Formula; System; Functional; Remark; Result
amorphous-phase Ga2O3; "O atom (bonded to 3 Ga; 2.70 Å from the defect) at interstitial H (charge -1; as a hydroxyl; nearest metals Ga at 2.4 Å, Ga at 2.5 Å, Ga at 2.7 Å, Ga at 3.3 Å and Ga at 3.3 Å)"; LAK on r2SCAN geometries; "such values missed their lab check; a learned potential made the glass; metals trap two of the electrons; includes a lasting rearrangement of the glass"; C_Q (e²qQ/h) of ¹⁷O 5.80 MHz
reaction Si3H8* → SiH3SiH2* + SiH3* on Ni-terminated δ-Ni2Si(100) (axes b < a < c) precovered with 5.7 Cl per nm²; 1.05 nm² surface supercell; optB88-vdW//rev-vdW-DF2; "not checked against measurements; an adsorbed state may be short-lived; it may split as it lands; the layer rearranges into a higher form than its reference, and a lower one may exist; an adsorbate has partly split"; reaction energy with each species adsorbed separately -1.34 eV
the reaction Rh(acac)(CO)2* → Rh(acac)(CO)* + CO* on Rh(211) precovered with 5.6 Al per nm²; 1.78 nm² cell, acac: acetylacetonate; harmonic transition-state theory on r2SCAN+rVV10//rev-vdW-DF2; "the same calculation in rev-vdW-DF2 missed its lab check on clean surfaces' barriers; the slab's lower magnetic state isn't used; may be too fast, as any rise to the separated fragments isn't counted"; log10 of the reactive sticking coefficient at 300 °C 0.0
SiCl2OC(CH3)(CHC(CH3)(O)) adsorbed on Sc/Si-terminated ScSi(010) (axes c < a < b); -; rev-vdW-DF2; -; "longest intra-adsorbate C-O bond length 1.47 Å; adsorbate O–Si bond length 1.72 Å; longest intra-adsorbate Si-Cl bond length 2.40 Å"
decomposition of adsorbed CHCCHCHCHC to adsorbed CHCCH and adsorbed CHCHC on N/Ti-terminated TiN(100); -; harmonic transition-state theory on rev-vdW-DF2; this method missed its lab check on barriers; "base-10 logarithm of the forward reaction rate constant in s⁻¹ at 200 °C -2.7; base-10 logarithm of the forward reaction rate constant in s⁻¹ at 300 °C 0.1; base-10 logarithm of the forward reaction rate constant in s⁻¹ at 400 °C 2.1; log10(k_rev/s⁻¹) at 300 °C, per site at unit coverages 8.6"
luzonite-type Ga0.75Al0.25As; Ru-for-Ga substitution, ordered alloy; r2SCAN with HSE06 band edges; -; most positive stable charge state 1 e
decomposition of adsorbed Ru(CH2CHCHCH2)(CO)3 to adsorbed Ru(CO)3 and CH2CHCHCH2 over the ruthenium (0001) surface with 1.9 preadsorbed CH2CHCHCH2 per square nanometer; 1.59 nm² surface supercell; optB88-vdW//rev-vdW-DF2; "the same calculation in rev-vdW-DF2 missed its lab check on clean surfaces' barriers; a ligand is bound by another atom than usual"; barrier height from the adsorbed reactant to the transition state 0.97 eV
reaction Cu(acac)2* → Cu(CH3C(O)CHC(CH2)O)(acac)* + H* on Al-terminated θ-CuAl2(001) precovered with 16.4 H per nm²; 1.83 nm² cell, acac: acetylacetonate; harmonic transition-state theory on rev-vdW-DF2; "this method missed its lab check on clean surfaces' barriers; the barrier may be too high, as the path starts above the reactants' lowest state; the surface itself rearranges; the layer rearranges into a higher form than its reference, and a lower one may exist; may include a further rebuilding of the surface; may be too fast, as any rise to the separated fragments isn't counted"; log10(s_r) at 300 °C, with s_r the reactive sticking coefficient without blocking by the layer 0.0